| Compound | Space group | Functional | Remark | Result |
|---|---|---|---|---|
| Na3P | Immm | PET-MAD-S 1.6 (machine-learned potential) | - | shear modulus (Hill average) 17.07 GPa; Young's modulus (Hill average) 42.55 GPa; Poisson's ratio (Hill average) 0.247; longitudinal speed of sound in a polycrystal 5.009 km/s; transverse speed of sound in a polycrystal 2.905 km/s; elastic Debye temperature 350.6 K |
| Cd3HgTe4 | P-43m | DFT (r2SCAN) | - | shear modulus (Hill average) 14.01 GPa; Young's modulus (Hill average) 37.65 GPa; energy of mixing from HgTe and CdTe in the F-43m structure 3.432 meV/atom; Poisson's ratio (Hill average) 0.344; longitudinal speed of sound in a polycrystal 3.092 km/s; transverse speed of sound in a polycrystal 1.508 km/s |
| Ga3AsP2O12 | C2 | DFT (PBEsol) | - | shear modulus (Hill average) 24.66 GPa; Young's modulus (Hill average) 60.34 GPa; highest zone-centre vibration of the computed cell 1155 cm⁻¹; energy of mixing from GaPO4 and GaAsO4 in the P3121 structure 0.976 meV/atom; Poisson's ratio (Hill average) 0.223; longitudinal speed of sound in a polycrystal 4.299 km/s |
| AlVC2 | R3m | PET-MAD-S 1.6+D3(BJ) (machine-learned potential) | - | shear modulus (Hill average) 66.92 GPa; Young's modulus (Hill average) 177.9 GPa; elastic constant C11 292.8 GPa; elastic constant C12 138.5 GPa; elastic constant C13 107.9 GPa; elastic constant C33 274.4 GPa |
| Ga2AlBP4 | Pm | PET-MAD-S 1.6 (machine-learned potential) | - | shear modulus (Hill average) 62.10 GPa; Young's modulus (Hill average) 152.4 GPa; energy of mixing from GaBP2 and GaAlP2 in the Pmc21 structure 71.28 meV/atom |
| MgCd3SSe3 | R3m | SevenNet-l3i5 (machine-learned potential) | - | shear modulus (Hill average) 15.79 GPa; Young's modulus (Hill average) 42.57 GPa; elastic constant C11 72.46 GPa; elastic constant C12 36.35 GPa; elastic constant C13 31.83 GPa; elastic constant C33 75.22 GPa |
| InGa3Sb4 | Amm2 | DFT (PBE) | doubtful | shear modulus (Hill average) 24.32 GPa; Young's modulus (Hill average) 61.48 GPa; Poisson's ratio (Hill average) 0.264; Vickers hardness (empirical estimate) 3.673 GPa |
| FeRu2Co3Ni6 | Cm | MACE-MPA-0 (machine-learned potential) | - | shear modulus (Hill average) 98.51 GPa; Young's modulus (Hill average) 254.3 GPa; highest zone-centre vibration of the computed cell 236.9 cm⁻¹; energy of mixing from FeCoNi2 and RuCoNi2 in the R3m structure -6.793 meV/atom; Poisson's ratio (Hill average) 0.290; longitudinal speed of sound in a polycrystal 5.966 km/s |
| BiSbBr6 | C2 | PET-MAD-S 1.6+D3(BJ) (machine-learned potential) | - | shear modulus (Hill average) 7.08 GPa; Young's modulus (Hill average) 17.95 GPa; highest zone-centre vibration of the computed cell 182.9 cm⁻¹; energy of mixing from BiBr3 and SbBr3 in the C2/m structure -1.145 meV/atom |
| Co4Si3Ge | Im-3m | PET-OMat-S (machine-learned potential) | - | shear modulus (Hill average) 35.23 GPa; Young's modulus (Hill average) 99.46 GPa; highest zone-centre vibration of the computed cell 305.4 cm⁻¹; energy of mixing from CoSi and CoGe in the Pm-3m structure 28.20 meV/atom |
| Ru2GaP | P21 | DFT (PBE) | doubtful | shear modulus (Hill average) 82.14 GPa; Young's modulus (Hill average) 213.0 GPa; Poisson's ratio (Hill average) 0.296; longitudinal speed of sound in a polycrystal 5.617 km/s; transverse speed of sound in a polycrystal 3.022 km/s; elastic Debye temperature 417.0 K |
| Ti2PBr | P-6m2 | SevenNet-l3i5 (machine-learned potential) | - | shear modulus (Hill average) 77.66 GPa; Young's modulus (Hill average) 172.5 GPa; elastic constant C11 140.4 GPa; elastic constant C12 22.24 GPa; elastic constant C13 36.41 GPa; elastic constant C33 208.7 GPa |
| FeNiB | Ima2 | PET-OMat-S (machine-learned potential) | - | shear modulus (Hill average) 94.66 GPa; Young's modulus (Hill average) 250.9 GPa; Poisson's ratio (Hill average) 0.326; longitudinal speed of sound in a polycrystal 6.856 km/s; transverse speed of sound in a polycrystal 3.488 km/s; elastic Debye temperature 561.2 K |
| BiSb3Se2Te4 | Pm | PET-OMAD-S+D3(BJ) (machine-learned potential) | - | shear modulus (Hill average) 20.61 GPa; Young's modulus (Hill average) 53.93 GPa |
| TaVN2 | P-6m2 | MACE-MPA-0 (machine-learned potential) | - | shear modulus (Hill average) 104.9 GPa; Young's modulus (Hill average) 276.9 GPa; elastic constant C11 456.5 GPa; elastic constant C12 178.6 GPa; elastic constant C13 125.6 GPa; elastic constant C33 529.7 GPa |
| TiVSi4 | Amm2 | MACE-MPA-0 (machine-learned potential) | - | shear modulus (Hill average) 89.12 GPa; Young's modulus (Hill average) 216.4 GPa |
| Cd2AlIn3O8 | R-3m | MACE-MPA-0 (machine-learned potential) | - | shear modulus (Hill average) 49.41 GPa; Young's modulus (Hill average) 131.9 GPa; highest zone-centre vibration of the computed cell 597.8 cm⁻¹; energy of mixing from CdIn2O4 and CdAl2O4 in the Fd-3m structure 27.28 meV/atom; Poisson's ratio (Hill average) 0.335; longitudinal speed of sound in a polycrystal 5.585 km/s |
| Ca6SiGeN2 | Fm-3m | PET-OMat-S (machine-learned potential) | - | shear modulus (Hill average) 38.47 GPa; Young's modulus (Hill average) 93.39 GPa; highest zone-centre vibration of the computed cell 398.2 cm⁻¹; energy of mixing from Ca3GeN and Ca3SiN in the Pm-3m structure 0.187 meV/atom; Poisson's ratio (Hill average) 0.214; longitudinal speed of sound in a polycrystal 6.202 km/s |
| CuZnS4 | P21/c | PET-OMat-S (machine-learned potential) | - | shear modulus (Hill average) 24.59 GPa; Young's modulus (Hill average) 66.05 GPa; highest zone-centre vibration of the computed cell 492.8 cm⁻¹; Poisson's ratio (Hill average) 0.343; longitudinal speed of sound in a polycrystal 4.985 km/s; transverse speed of sound in a polycrystal 2.435 km/s |
| Ga2PAs | C2 | DFT (r2SCAN) | - | shear modulus (Hill average) 52.62 GPa; Young's modulus (Hill average) 129.4 GPa; Poisson's ratio (Hill average) 0.230; longitudinal speed of sound in a polycrystal 5.622 km/s; transverse speed of sound in a polycrystal 3.329 km/s; elastic Debye temperature 395.1 K |
| AlGaSb2 | P3m1 | PET-OMAD-S (machine-learned potential) | - | shear modulus (Hill average) 26.36 GPa; Young's modulus (Hill average) 67.00 GPa; elastic constant C11 85.22 GPa; elastic constant C12 33.42 GPa; elastic constant C13 25.03 GPa; elastic constant C33 101.2 GPa |
| HfTiGe2Si2 | F222 | MACE-MPA-0 (machine-learned potential) | - | shear modulus (Hill average) 89.09 GPa; Young's modulus (Hill average) 221.8 GPa |
| Li4H4SeSO10 | P1 | MACE-MPA-0 (machine-learned potential) | - | shear modulus (Hill average) 17.76 GPa; Young's modulus (Hill average) 45.00 GPa; highest zone-centre vibration of the computed cell 3538 cm⁻¹; energy of mixing from Li2H2SeO5 and Li2H2SO5 in the P21 structure 0.552 meV/atom; Poisson's ratio (Hill average) 0.266; longitudinal speed of sound in a polycrystal 5.065 km/s |
| MnCoFe4O8 | F-43m | rigid-ion Morse (force field) | - | shear modulus (Hill average) 62.77 GPa; Young's modulus (Hill average) 167.8 GPa; highest zone-centre vibration of the computed cell 845.2 cm⁻¹; energy of mixing from CoFe2O4 and MnFe2O4 in the Fd-3m structure 2.609 meV/atom; Poisson's ratio (Hill average) 0.337; longitudinal speed of sound in a polycrystal 6.980 km/s |